Within r²SCAN, an O atom (neighbours Zn at 2.08 Å (which has 4 O), In at 2.08 Å (5 O), In at 2.12 Å (4 O), Ga at 2.12 Å (5 O)) in amorphous InGaZnO4 of low density (4.75 g/cm³) (defect-free, quenched sample 6) (remark: not checked against measurements; a learned potential made the glass) is found to have an initial-state contribution to the O 1s binding energy shift from the average over O atoms in the defect-free film of 0.15 eV.